{"compound": "HfMo2VN4", "space_group": "Cm, No. 8", "method": "hybrid DFT (HSE06)", "remark": "doubtful: it includes the strain energy of another functional's geometry", "formation energy per atom [eV per atom]": -0.77}
{"compound": "Cu5PdNi2", "space_group": "I4/mmm, No. 139", "method": "hybrid DFT (HSE06)", "cell volume per atom [Å^3/atom]": 12.0}
{"compound": "Re2S2SeTe", "system": "2D sheet", "method": "DFT-PBEsol", "formation energy per atom [eV per atom]": -0.26}
{"compound": "SrCu2GeTe4", "space_group": "I-42m, No. 121", "method": "DFT-PBEsol", "remark": "without LO-TO splitting", "highest phonon wavenumber at q = 0 (without LO–TO splitting) [cm-1]": 228}
{"compound": "AuGaCl4", "space_group": "P-1, No. 2", "method": "SCAN+rVV10", "effective mass of electrons [m_0]": 0.68}
{"compound": "Ba2TlVO6", "space_group": "R-3, No. 148", "system": "in the Ba2TlNbO6 lattice", "method": "mTASK", "calculated E_g^dir [eV]": 1.473}
{"compound": "Ti3Ir2PdZnIn2", "space_group": "Amm2, No. 38", "method": "DFT-PBEsol", "N(E) within ~0.2 eV of E_F [states/eV per atom]": 0.596}
{"compound": "MgCd3S3Se", "space_group": "Pmm2, No. 25", "method": "MACE-MPA-0 (machine-learned potential)", "cell volume per atom [Å^3/atom]": 20.9}
{"compound": "Tl2TaSCl5", "space_group": "I4mm, No. 107", "method": "DFT (r2SCAN)", "cell volume per atom [Å^3/atom]": 27.3}
{"compound": "ZrTiMo2Si2", "space_group": "Pmn21, No. 31", "system": "in the HfZrMo2Si2 lattice", "method": "DFT-PBEsol", "bulk modulus K [GPa]": 164}
{"compound": "Ni3In2Bi", "space_group": "P6/mmm, No. 191", "method": "DFT (r2SCAN)", "a-axis lattice constant [Å]": 5.307, "unit-cell parameter c [Å]": 4.350, "density ρ [g/cm3]": 9.621, "avg. NN distance r_NN [Å]": 2.656, "min. Bi–1NN distance [Å]": 2.654, "largest Bi–ligand distance in the first coordination shell [Å]": 2.654}
{"compound": "Rh8CuNi", "space_group": "P4/mmm", "system": "at 4 GPa", "method": "DFT-PBEsol", "cell volume per atom [Å^3/atom]": 12.8}
{"compound": "Al4GaAs5", "space_group": "I-4, No. 82", "method": "DFT (r2SCAN)", "density ρ [g/cm3]": 4.014, "avg. NN distance r_NN [Å]": 2.456, "a-axis lattice constant [Å]": 8.973, "unit-cell parameter c [Å]": 5.675, "average distance from the Al site to its 4 nearest neighbors [Å]": 2.457}
{"compound": "B2 cobalt monosilicide", "system": "uniaxial strain ∥ [111]: -1%", "method": "DFT-PBEsol", "cell volume per atom [Å^3/atom]": 10.4}
{"compound": "V2MoGe", "space_group": "Ama2, No. 40", "method": "DFT-PBEsol", "cell volume per atom [Å^3/atom]": 13.6}
{"compound": "L12 PtCu3", "method": "EAM (force field)", "softest optical mode frequency at q = 0 (negative if unstable) [cm-1]": 143.0}